Simulation summary

| Compound | System | Theory | Remark | Result |
|---|---|---|---|---|
| H<sub>2</sub>PO<sub>4</sub>⁻ attack on a Si(OH)<sub>2</sub>F-OSi(OH)<sub>3</sub> cluster representing SiO<sub>2</sub> with Si–O bond rupture in aqueous medium | 3 extra explicit H2O, [etchant] = 1 M, associative pathway | LC-ωPBE-D3(BJ)/SMD//B3LYP-D4 | this method missed its lab check | Δ‡G at 25 °C (greatest increase from the reactants or any preceding local minimum) 48.7 kJ/mol; lg(k/s⁻¹) per bond from Eyring theory at 25 °C and c(etchant) = 1 mol/L 4.3 |
| bare Mo(110) | reaction GaCl3 → GaCl2* + Cl* at a full inhibitor layer of (dimethylamino)trimethylsilane (bound by SiMe3(NMe2) → SiC5H14N* + ½ H2; 2.0 per nm²), less one molecule per cell,, 1.54 nm² cell | optB88-vdW//r²SCAN+rVV10 | not checked against measurements; other bonds change too | final-state energy with products adsorbed, relative to reactants at infinite separation -4.94 eV |